Calculations on the reaction Ga(NH2)3* → Ga vacancy + Ga(NH2)3(g) at a top Ga atom (originally bonded to 5 F) on fivefold-coordinated site on GaF₃(01-12) (2.01 nm² supercell) with ωB97M-V//r2SCAN+rVV10 (remark: not checked against measurements) yield an energy to desorb the etch product of 5.97 eV.

Calculations on the reaction Hf(NH2)4* → Hf vacancy + Hf(NH2)4(g) at a top Hf atom (originally bonded to 6 F; already out on the surface, 6.3 Å from its lattice site) on fluorinated (-111) facet of m-HfO₂ carrying 18.3 F per square nanometre (1.31 nm² supercell with the surface rebuilt) with RPBE//r2SCAN+rVV10 (remark: not checked against measurements; the surface has many rebuilt forms, and lower ones may exist; the surface is metastable, as it has a lower form) yield an energy to desorb the etch product of 1.06 eV.

Calculations on the reaction Al(TMEDA)* + 3 F* → Al vacancy + AlF3(TMEDA)(g) (TMEDA = tetramethylethylenediamine) at a top Al atom (originally bonded to 6 F) on α-AlF3(01-12) at its sixfold site (1.92 nm² cell) with rev-vdW-DF2//r2SCAN+rVV10 (remark: not checked against measurements) yield an energy to desorb the etch product of 5.32 eV.

Calculations on the reaction HfH3* + F* → Hf vacancy + HfH3F(g) at a top Hf atom (originally bonded to 6 F) on HfF₄(-111) (1.78 nm² supercell) with r2SCAN+rVV10 (remark: not checked against measurements) yield an energy to desorb the etch product of 3.60 eV.

With HSE06-D3(BJ)//r2SCAN+rVV10, we obtain for the reaction Sn(NMe2)* + 3 F* → Sn vacancy + SnF3(NMe2)(g) at a top Sn atom (originally bonded to 5 O and 1 F) on rutile SnO₂(110) fluorinated to a coverage of 9.3 F atoms/nm² (1.29 nm² supercell) (remark: not checked against measurements; a ligand is more a radical than an anion; electrons also move or pair; its electronic state is in doubt; sensitive to the slab's thickness) an energy to desorb the etch product of 6.01 eV.